{"compound": "Ba3MgS4", "space_group": "Pm-3m, cubic", "method": "r²SCAN", "remark": "doubtful: it includes the strain energy of another functional's geometry", "energy relative to the composition-weighted average of MgS and BaS in their Fm-3m forms [meV per atom]": 241.5}